crystal, space group, case, method, remark, ⁵⁷Fe Fermi contact coupling [MHz], b(⁵⁷Fe) in A∥ = a + 2b [MHz]
sinoite (disilicon dinitride oxide), -, "Fe on the Si site, charge 0, spin 2, about C1 symmetry, nucleus: Fe with 1 O at 1.77 Å and 3 N at 1.81 to 1.88 Å, part of the defect and with the most spin", PBEsol on HSE06 geometries, "transition-metal guests' couplings missed their lab check; the orbital term is left out, and may be large", -11.7, 2.74
monoclinic HfO2, P21/c, "Fe on Hf's site, charge -2, spin 2, about C1 symmetry, nucleus: Fe with 6 O at 2.09 to 2.32 Å, part of the defect and with the most spin", DD-PBE0 on HSE06 geometries, "transition-metal guests' couplings missed their lab check; the orbital term is left out, and may be large", -21.9, 5.73
bixbyite In2O3, Ia-3, "Fe on In's site, charge +1, spin 2, on the In site with 6 O at a mean 2.19 Å, about C2 symmetry, nucleus: Fe with 6 O at 1.87 to 2.15 Å, part of the defect and with the most spin", DD-PBE0 on HSE06 geometries, "transition-metal guests' couplings missed their lab check; the orbital term is left out, and may be large", -14.8, 2.59
diamond cubic Si, Fd-3m, "Ge on Si's site next to interstitial Fe, charge +1, spin 3/2, about Cs symmetry, nucleus: Fe with 9 Si at 2.41 to 2.79 Å and 1 Ge at 2.83 Å, part of the defect and with the most spin", DD-PBE0 on HSE06 geometries, "transition-metal guests' couplings missed their lab check; the orbital term is left out, and may be large", -12.9, 2.18
anatase titanium(IV) oxide, -, "Fe on the Ti site, charge -1, spin 5/2, about D2d symmetry, nucleus: Fe with 6 O at 1.98 to 2.04 Å, part of the defect and with the most spin", r²SCAN on HSE06 geometries, "transition-metal guests' couplings missed their lab check; the orbital term is left out, and may be large", -16.8, 0.02
wurtzite gallium mononitride, -, "complex formed by Fe on the Ga site and a H interstitial defect, charge 0, spin 2, about Cs symmetry, nucleus: Fe with 1 H at 1.87 Å and 3 N at 1.93 to 1.94 Å, part of the defect and with the most spin", r²SCAN on HSE06 geometries, "transition-metal guests' couplings missed their lab check; the orbital term is left out, and may be large", -13.3, -4.17
baddeleyite (zirconium(IV) oxide), -, "Fe on the Zr site, charge +1, spin 5/2, about C1 symmetry, nucleus: Fe with 6 O at 1.80 to 2.22 Å, part of the defect and with the most spin", r²SCAN on HSE06 geometries, "transition-metal guests' couplings missed their lab check; the orbital term is left out, and may be large", -8.34, 2.66
β-trisilicon tetranitride, -, "Fe interstitial defect, charge +2, spin 2, about Ci symmetry, nucleus: Fe with 6 N at 2.38 Å, part of the defect and with the most spin", PBEsol on HSE06 geometries, "transition-metal guests' couplings missed their lab check; the orbital term is left out, and may be large", -10.8, 5.18
α-aluminum(III) oxide, R-3c, "Fe interstitial defect, charge +3, spin 1/2, about Ci symmetry, nucleus: Fe with 6 O at 1.88 to 1.89 Å and 2 Al at 2.27 Å, part of the defect and with the most spin", PBEsol on HSE06 geometries, "transition-metal guests' couplings missed their lab check; the orbital term is left out, and may be large", -14.6, 17.9